Calculations on NiCo2SiGe [P-6m2] with MS-B86bl yield an atomic volume of 12.0 Å3/atom.